Computed values

DFT (PBEsol) predicts that InGa3As3Sb (Amm2) has a frequency of the lowest Γ-point optical mode (negative values denote imaginary frequencies) of 43.46 cm⁻¹. PET-MAD-S 1.6 (machine-learned potential) predicts that Al₇Mo (Pm-3) has a frequency of the lowest Γ-point optical mode (negative values denote imaginary frequencies) of 130.8 cm⁻¹. DFT (PBE) gives a sheet of WSeTe (-2% biaxial strain in its plane) a frequency of the lowest Γ-point optical mode (negative values denote imaginary frequencies) of 136.5 cm⁻¹. DFT (r2SCAN) gives AsIn₃PSb (Imm2) a frequency of the lowest Γ-point optical mode (negative values denote imaginary frequencies) of 41.21 cm⁻¹. Stillinger-Weber (force field) gives CdHg₃Se₄ (P-43m) (-1.5% biaxial strain in the (001) plane, other dimensions held) a frequency of the lowest Γ-point optical mode (negative values denote imaginary frequencies) of 66.18 cm⁻¹. PET-MAD-S 1.6 (machine-learned potential) predicts that NaCuClI (P4/mmm) has a frequency of the lowest Γ-point optical mode (negative values denote imaginary frequencies) of -107.7 cm⁻¹. DFT (PBE) predicts that ScBO3 (Pmmn) has a frequency of the lowest Γ-point optical mode (negative values denote imaginary frequencies) of 149.3 cm⁻¹. GFN1-xTB (tight binding) predicts that Al₆As₆GaSb (Imm2) has a frequency of the lowest Γ-point optical mode (negative values denote imaginary frequencies) of -33.82 cm⁻¹. rSCAN gives niobium monophosphide (NbP) (I4₁md) a frequency of the lowest Γ-point optical mode (negative values denote imaginary frequencies) of 182.1 cm⁻¹. PET-MAD-S 1.6 (machine-learned potential) predicts that Cl₆K₂PbSn (P4/mmm) has a frequency of the lowest Γ-point optical mode (negative values denote imaginary frequencies) of -64.26 cm⁻¹. AM05 predicts that CaF2-type cobalt disilicide (-4.5% biaxial strain in the (001) plane) has a frequency of the lowest Γ-point optical mode (negative values denote imaginary frequencies) of 313.2 cm⁻¹. GFN1-xTB (tight binding) predicts that CGe₇ (Amm2) has a frequency of the lowest Γ-point optical mode (negative values denote imaginary frequencies) of -109.5 cm⁻¹. SevenNet-l3i5 (machine-learned potential) predicts that GeHfO₄ (F-43m) has a frequency of the lowest Γ-point optical mode (negative values denote imaginary frequencies) of -39.92 cm⁻¹. DFT (PBE) gives wurtzite GaP (P63mc) a frequency of the lowest Γ-point optical mode (negative values denote imaginary frequencies) of 77.74 cm⁻¹. rigid-ion Morse (force field) predicts that 9R-barium metagermanate has a frequency of the lowest Γ-point optical mode (negative values denote imaginary frequencies) of 86.34 cm⁻¹. DFT (PBEsol) predicts that C₂ScTa (R-3m) (+1.6% biaxial strain in the (0001) plane, other dimensions held) has a frequency of the lowest Γ-point optical mode (negative values denote imaginary frequencies) of 179.2 cm⁻¹. DFT (PBEsol) gives cubic SrZrO3 (Pm-3m) a frequency of the lowest Γ-point optical mode (negative values denote imaginary frequencies) of -79.12 cm⁻¹, a mean electronic dielectric constant ε∞ of 4.638, a long-wavelength index of refraction (isotropic average) of 2.154 and an extraordinary minus ordinary refractive index of 0.000. DFT (r2SCAN) predicts that aluminum orthophosphate (AlPO₄) (I-4) (-2.25% biaxial strain in the (001) plane, other dimensions held) has a frequency of the lowest Γ-point optical mode (negative values denote imaginary frequencies) of 142.5 cm⁻¹. Stillinger-Weber (force field) gives CdHgS2 (P3m1) (+1.5% biaxial strain in the (0001) plane) a frequency of the lowest Γ-point optical mode (negative values denote imaginary frequencies) of 74.05 cm⁻¹. PET-MAD-S 1.6 (machine-learned potential) gives Sn2CSi (P-4m2) a frequency of the lowest Γ-point optical mode (negative values denote imaginary frequencies) of 96.25 cm⁻¹. PET-MAD-S 1.6 (machine-learned potential) predicts that N₅Sc₄Y (I4/m) has a frequency of the lowest Γ-point optical mode (negative values denote imaginary frequencies) of 205.4 cm⁻¹. DFT (PBE) gives LiNaClBr (R3m) (-3% biaxial strain in the (0001) plane) a frequency of the lowest Γ-point optical mode (negative values denote imaginary frequencies) of 84.99 cm⁻¹ and a mean electronic dielectric constant ε∞ of 2.955. DFT (PBE) gives Hg₂SSe (P3m1) (+2.4% biaxial strain in the (0001) plane) a frequency of the lowest Γ-point optical mode (negative values denote imaginary frequencies) of 22.99 cm⁻¹. SevenNet-l3i5 (machine-learned potential) predicts that NbMoAl4 (F222) has a frequency of the lowest Γ-point optical mode (negative values denote imaginary frequencies) of -34.48 cm⁻¹.